cubic Co3FeS4 (space group P-43m, cubic), (1 0 0) surface plane, terminated by a half layer of Co over 2 S by r2SCAN meta-GGA -> γ_surf 0.43 J m-2
Sc3MgO (space group Pm-3m), (111) surface, ending in half a plane of O over Sc3Mg by r2SCAN meta-GGA -> γ_surf 1.35 J m-2
K2Mn(SO4)2·2H2O (space group P-1), (103) surface, ending in O4H over OH by r2SCAN+U -> γ_surf 0.30 J m-2
cubic La4Ge3 (space group I-43d, cubic), (1 1 0) surface plane, terminated by a half layer of La over LaGe by r2SCAN meta-GGA -> γ_surf 1.20 J m-2